Calculated properties

- C3H9ISn (P21/m, no. 11), at 4.5 GPa: r²SCAN+D3(BJ) (remark: doubtful: the cells may differ in a second way, such as a distortion that only some of them made, so their differences needn't come from the stated change) theoretical minimum direct band gap 3.841 eV
- Ni2GeSi (P4/nmm): WC (remark: doubtful) density of states within about 0.2 eV of the Fermi energy 0.299 states/eV per atom
- SnCd2Sr3Ge (Imm2, no. 44): PBEsol (remark: doubtful: it relaxed to a cell whose proportions differ from the given one's by over 8%) volume per atom 30.6 Å³/atom
- Ag4ScCa2Ge3 (P-4m2, no. 115): MACE-MPA-0 (machine-learned potential) formation energy per atom -0.33 eV atom⁻¹
- Sc2S2Te (Immm, no. 71), +3% biaxial strain in the (001) plane, other dimensions held: PET-MAD-S 1.6 (machine-learned potential) E(ε) − E(0) 21.15 meV/atom, direction-averaged in-plane stress σ_ip (positive for tension) 4.172 GPa
- HfVO4 (P-421m), on the lattice of HfNbO4: mBEEF (remark: doubtful: the cell isn't fully relaxed) density of states within about 0.4 eV of the Fermi energy 0.367 states/eV per atom, spin polarisation of the electronic states near the Fermi level 100 %, maximum site-projected spin moment 1.240 Bohr magnetons
- MoPtO4 (Pnc2, no. 30): PBEsol+DMFT maximum long-time d-shell magnetic moment in the paramagnetic phase 0.118 Bohr magnetons, largest instantaneous d-electron local moment 1.604 Bohr magnetons, quasiparticle mass renormalization 1.114
- ordered Mg0.5Zn1.5CuSi (P3m1, no. 156): LDA density of states within about 0.2 eV of the Fermi energy 0.282 states/eV per atom